DFT results

Q: What does r2SCAN give for Ru₂IrGa₃ (space group P4/mmm)?
A: The bulk modulus is 235 GPa.

Task: estimate the r2SCAN result for Y₃Ir₂AuIn₃ (space group P-62m).
Answer: electrons per atom (filled shells, Y 4d) 2.0, band centre from the Fermi level (filled shells, Y 4d) -2.48 eV, electrons per atom (filled shells, Ir 5d) 8.2, band centre from the Fermi level (filled shells, Ir 5d) -2.26 eV, electrons per atom (filled shells, Au 5d) 9.5 and band centre from the Fermi level (filled shells, Au 5d) -5.32 eV

Task: estimate the r2SCAN+rVV10 result for Rb₂NaInBr₆ (space group I4/m).
Answer: formation energy -1.59 eV/atom

Task: estimate the r2SCAN + spin-orbit coupling result for NH₄Sc(NH₃)F₄ (space group C2).
Answer: valence spin splitting 0.00 meV and conduction spin splitting 0.00 meV

Q: What does r2SCAN+U give for Na₃FeSiO₄(CO₃) (space group P2₁/m)?
A: The nearest neighbours (C–O) is 1.28 Å, the nearest neighbours (Si–O) is 1.62 Å, the nearest neighbours (Fe–O) is 1.92 Å and the nearest neighbours (Na–O) is 2.26 Å.

Task: estimate the r2SCAN+rVV10 result for TmTe₂ (space group P4/nmm).
Answer: interband ε2 (3 eV) 11 and interband ε2 (5 eV) 12

Task: estimate the r2SCAN+rVV10 result for BaAm₂S₄ (space group Pnma).
Answer: states at the Fermi level per eV per atom of its element (Ba 5d) 0.066, states at the Fermi level per eV per atom of its element (Am 6d) 0.064, states at the Fermi level per eV per atom of its element (Am 5f) 1.29 and states at the Fermi level per eV per atom of its element (S 3p) 0.18

Task: estimate the r2SCAN+rVV10 result for ordered Ta₁.₅Nb₀.₅Se (space group P4mm).
Answer: plasma frequency 2.81 eV, rms Fermi velocity 3.08 ×10⁵ m/s, resistivity times mean free path 21.6 ×10⁻¹⁶ Ω m², lowest plasma frequency 2.10 eV, highest plasma frequency 3.11 eV and resistivity times mean free path along best axis 18.1 ×10⁻¹⁶ Ω m²